Simulation summary

In2GaAl3As6 in P31m was studied in DFT-r2SCAN (remark: without LO-TO splitting), where its top zone-centre optical mode equals 350 cm⁻¹. Ca3ZnAl3Sn2 in P-62m was studied in DFT-PBEsol (remark: without LO-TO splitting), where its top zone-centre optical mode equals 270 cm⁻¹. Within DFT-PBEsol, YIn2ScN4 in Pm (keeping the YIn2GaN4 lattice) (remark: without LO-TO splitting) is found to have a top zone-centre optical mode of 654 cm⁻¹. Y2CrN in R-3m (under biaxial strain of +3% in the (0001) plane, other dimensions fixed) was studied in DFT-HSE06 (remark: without LO-TO splitting), where its top zone-centre optical mode equals 325 cm⁻¹. Within DFT-PBEsol, AgAlTe2 in R-3m (remark: without LO-TO splitting) is found to have a top zone-centre optical mode of 309 cm⁻¹. Within MACE-MPA-0 (machine-learned potential), Ga2Al2N3As in Cmm2 (remark: without LO-TO splitting) is found to have a top zone-centre optical mode of 545 cm⁻¹. Sc2PtPd in Fm-3m was studied in PET-MAD-S 1.6 (machine-learned potential) (remark: without LO-TO splitting), where its top zone-centre optical mode equals 240 cm⁻¹. Sc2InAlN4 in P2/m was studied in DFT-r2SCAN (remark: without LO-TO splitting), where its top zone-centre optical mode equals 696 cm⁻¹. Within DFT-PBEsol, HfPd3 in Pm-3m (remark: without LO-TO splitting) is found to have a top zone-centre optical mode of 206 cm⁻¹. Within DFT-r2SCAN, AlVO4 in C2/m (remark: without LO-TO splitting) is found to have a top zone-centre optical mode of 982 cm⁻¹. Within DFT-r2SCAN, BiMoN3 in Cmcm ((001) plane strained biaxially by -2%) (remark: without LO-TO splitting) is found to have a top zone-centre optical mode of 894 cm⁻¹. beta-BeO ((100) plane strained biaxially by +2.4%) was studied in DFT-PBEsol (remark: without LO-TO splitting), where its top zone-centre optical mode equals 933 cm⁻¹. In the lab, unstrained BeO (bromellite, P63mc) shows a highest zone-centre phonon of 1097 cm⁻¹ (Raman). Ca4N2ClI in P-6m2 (uniaxial [11-20] strain of -2%) was studied in DFT-HSE06 (remark: without LO-TO splitting), where its top zone-centre optical mode equals 506 cm⁻¹. Hf5Mo in Cmmm (keeping the Ta5Mo lattice) was studied in PET-MAD-S 1.6 (machine-learned potential) (remark: without LO-TO splitting), where its top zone-centre optical mode equals 218 cm⁻¹. Within PET-MAD-S 1.6 (machine-learned potential), Zn2Hg2SeTe3 in P3m1 (remark: without LO-TO splitting) is found to have a top zone-centre optical mode of 189 cm⁻¹. La4N2Te3 in C2/c was studied in DFT-r2SCAN (remark: without LO-TO splitting), where its top zone-centre optical mode equals 495 cm⁻¹.